With r²SCAN+rVV10, we obtain for MoCl5 adsorbed on a full inhibitor layer of CF3COOH (bound by CF3COOH → C2OF3* + O* + ½ H2; 3.9 per nm²) on clean (110) facet of Mo (1.54 nm² cell) (remark: not checked against measurements) an energy of molecular adsorption, with negative values meaning bound of -0.72 eV.